First-principles data

When orthorhombic ordered W0.6Mo0.4N (#38) is calculated with PBEsol, the longest N bond length in the first coordination shell is 2.209 Å. We ran LDA on ZrTe2 (P-3m1) and found that its electronic DOS in a window of about ±0.2 eV centered on the Fermi energy is 0.336 states/eV per atom and its average electron speed at the Fermi level is 5.544 10⁵ m/s. We ran PBE on tetragonal Fe3Co2Pd (#123) (on the lattice of Fe3Co2Ni) and found that its magnetic moment is 2.0 μ_B/atom. When rhombohedral BaTiO3 is calculated with MACE-MPA-0+D3(BJ) (machine-learned potential), the relative energy vs. the Pm-3m polymorph is -6.86 meV/atom. When Na4TiP2O9 (Cmme) is calculated with PBE, the calculated minimum direct energy gap is 2.837 eV. When a sheet of WSeTe (+1% biaxial strain in its plane) is calculated with PBEsol (remark: without LO-TO splitting), the top zone-centre optical mode is 281 1/cm. When rhombohedral Zr4MoN5 (#166) is calculated with PBEsol, the V/N is 11 Å³/atom. When hexagonal Sc2Pb2CP2 (#187) is calculated with PET-OMAD-S (machine-learned potential), the E_f is -0.1 eV/atom. We ran PBEsol on Al5Co2MnPtAu (Pm) (on the lattice of Al5Co2MnPtNi) and found that its magnetic moment is 0.2 μ_B/atom. We ran AM05 on cubic ScBa2BiO6 (#225) (P4/mmm order with 100% unlike pairs) (remark: doubtful) and found that its reciprocal of the direction-averaged inverse hole effective mass is 1.154 m0. When La2RuTiO6 (Fm-3m) is calculated with RPBE, the calculated energy band gap is 0.4 eV. We ran PBEsol on orthorhombic Mg2AsO5 (#58) (-3% uniaxial strain along [010]) and found that its E(ε) − E(0) is 2.997 meV/atom and its σ (uniaxial, tension positive) is -2.134 GPa.